Mo(NH)F* dissociation to Mo(NH)* and F* on the Mo/N termination of β-Mo2N(001)
functional: harmonic transition-state theory on optB88-vdW//rev-vdW-DF2
remark: the same calculation in rev-vdW-DF2 missed its lab check on barriers
log10 of the rate constant of the forward reaction in s⁻¹ at 200 °C: 0.0
log10 of the rate constant of the forward reaction in s⁻¹ at 300 °C: 2.2
log10 of the rate constant of the forward reaction in s⁻¹ at 400 °C: 3.8

SiH(CH3)3(ads) → SiH(CH3)2(ads) + CH3(ads) on Si-covered Ru(0001), initial Si coverage 11.8 atoms nm⁻², supercell area of 1.02 nm²
functional: harmonic transition-state theory on RPBE//rev-vdW-DF2
remark: the surface itself rearranges; the layer rearranges into a lower form than its reference; the barrier may be too high, as the path starts above the reactants' lowest state; counts from the reactant's rearranged layer; the top may be too high, as its layer is in a higher form than the reactant's; may be too fast, as any rise to the separated fragments isn't counted; the reactant is unbound in this method, so this means little
log10 of the rate constant of the forward reaction in s⁻¹ at 200 °C: -5.6
log10 of the rate constant of the forward reaction in s⁻¹ at 300 °C: -2.6
log10 of the rate constant of the forward reaction in s⁻¹ at 400 °C: -0.5

a Si dangling bond (backed by three C) near the interface of SiO2 on 4H-SiC(11-20), 0.8 Å into the 4H-SiC from interface 2, total charge 0, reaction: Si-H → bare Si + H in a nearby bond
functional: DFT (r2SCAN)
remark: one path at one site in one model; the bonds that change differ from those named; an end point may not be fully relaxed; a higher saddle may be missing; more than one step, with one saddle converged; the same calculation in HSE06 missed its lab check
ΔE‡ (forward): 4.21 eV

amorphous Si3N4 with 4.3×10¹⁴ cm⁻² NH2 and 4.3×10¹⁴ cm⁻² NH, reaction [C2H3O2]* + HfCpCl3 → Cl* + [C2H3O2]Hf(C5H5)Cl2 (HfCpCl3 = trichloro(cyclopentadienyl)hafnium) at a full inhibitor layer of acetic acid (bound by AcOH + NH2* → C2H3O2* + NH3; 4.3 per nm²), surface cell area 1.16 nm²
functional: rev-vdW-DF2//r2SCAN+rVV10
remark: not checked against measurements; from a constrained structure, not a true saddle; its edge-sharing tetrahedra may be unusually reactive; one patch of a glass that a learned potential made; the slab has a lower form; the true top may be higher
apparent barrier (transition state vs. separated reactants): 0.47 eV
Ea from the adsorbed state: 1.19 eV